Calculated properties

Task: estimate the r2SCAN+rVV10 result for perovskite SrZrO3 with 1 Mg for Zr and 1 O vacancy in 8 formula units (lowest arrangement found, stress-free, space group P1, pseudocubic axes a ≤ b ≤ c) (remark: this method missed its lab check).
Answer: soft-mode frequency along the a axis 125 cm-1, soft phonon frequency for polarization along b 211 cm-1, c-axis soft-mode frequency 222 cm-1, soft-mode fraction of the ionic dielectric tensor component ε$_{ion}$,aa 0.10, soft-mode dielectric strength normalised to the sum over all polar phonons (E ∥ b) 0.10 and fraction of the c-axis ionic permittivity due to the soft mode 0.17

Q: What does PBEsol on rescaled r2SCAN geometries give for an excess helium atom in a-WN (in one cell, at the highest saddle of the easiest endless path, with nearby atoms N 1.97, N 2.00, N 2.01, N 2.10, W 2.16, W 2.44, W 2.51, W 2.72 Å away, without zero-point energy) (remark: not checked against measurements; for H in metallic glasses such barriers are mostly above the measured ones; a learned potential made the glass)?
A: The activation energy of permeation per atom, from He gas is 2.75 eV and the activation energy for diffusion Q$_d$ is 2.23 eV.

Q: What does DD-RSH-CAM give for Ir on Ga's site in CuAu-ordered GaAlAs2 (P-4m2) (an ordered alloy) (remark: a charge may not be stable)?
A: The maximum stable charge state, q$_{max}$ is 2 e and the minimum stable charge state is -2 e.

Q: What does r²SCAN give for an O atom (bonded to 4 In at 2.13 to 2.27 Å) in a-In-Zn-O (cation ratio In:Zn = 1:2) (defect-free quenched configuration #3) (remark: such values missed their lab check; a learned potential made the glass)?
A: The ¹⁷O quadrupolar coupling constant C_Q is 1.80 MHz and the EFG asymmetry parameter η is 0.21.

Q: What does RPBE on r2SCAN geometries give for one impact of a neutral 50 eV Ar atom on initially bare monoclinic HfO2(-111), after adding 10.7 HF per nm² (0 K slab, normal-incidence trajectory whose line lies 1.26 Å from H 0.3 Å under the top and 1.79 Å from F 0.2 Å under the top, taken at the projectile's force maximum) (remark: not checked against measurements; one trajectory, not a mean)?
A: The P.E. w.r.t. the resting slab and a non-interacting projectile is 16.59 eV.

Q: What does RPBE ΔSCF on r2SCAN+rVV10 geometries give for a Cl atom (in Cl2W; bonded to W, and to 3 Mo of the surface) of reacted WCl6 (split into Cl2W (on Mo) and 4 × Cl (on Mo)) on clean Mo(110) surface (at a coverage of 0.89/nm²) (remark: its lab check passed, but had no case like this; other products may be lower)?
A: The Cl 2p3/2 binding energy (referenced to the Fermi level, calibrated to one measured line) is 199.84 eV.

Q: What does r²SCAN give for Mg migration by the interstitial mechanism in IrO2 (P42/mnm) (remark: a structure wasn't relaxed in its final electronic state)?
A: The Bader charge on Mg in the most stable configuration is 1.73 e, the magnetic moment of Mg in the lowest-energy state is 0 Bohr magnetons, the defect-induced volume change upon relaxation, lowest-energy state is 9.8 Å³, the shortest Mg-O distance in the lowest-energy state is 1.89 Å and the shortest Mg-Ir distance in the lowest-energy state is 2.42 Å.

Task: estimate the rev-vdW-DF2 result for the band of the twist of NH2 bonded to Ru and Si (mixed with the rock of CH3 bonded to C; 2 modes per cell) at the reacting site after the step Ru(dmbd)(CO)3 → Ru(dmbd)(CO)2* + CO (dmbd = 2,3-dimethylbutadiene) on β-Si3N4(0001) with 6.0 NH2 and 6.0 NH per nm² (1.5 nm² cell) (remark: not checked against measurements; the product may have lower forms).
Answer: integrated IR absorption intensity per cell, polarised along the surface normal 15 km/mol